Simulation summary

Crystal  Functional  Remark  Unrelaxed work of separation [J/m²]  Spacing [Å]  Work function of the contact [eV]  Change of vacuum level on adding the sheet [eV]
Pd(100)–PbI2 monolayer interface  r2SCAN+rVV10  the sheet didn't stay whole  1.53  2.27  5.18  -0.302
monolayer GaS on HfN(100)  r2SCAN+rVV10  the sheet didn't stay whole  1.91  2.69  2.25  1.83
monolayer MoTe2 on Hf(0001)  r2SCAN+rVV10  -  1.54  2.67  4.55  -0.279
TiSe2–MoTe2 monolayer interface  r2SCAN+rVV10  -  0.331  3.40  5.52  -0.444
monolayer WSi2N4 on Au(111)  r2SCAN+rVV10  -  0.490  3.18  5.31  -1.01
monolayer Bi2Se3 on Au(111)  r2SCAN+rVV10  -  0.611  2.75  5.38  -0.565
V(100)–phosphorene monolayer interface  r2SCAN+rVV10  the sheet didn't stay whole  7.12  1.35  3.80  1.11
ZrSiS–arsenene monolayer interface  r2SCAN+rVV10  -  0.262  3.34  4.82  0.0263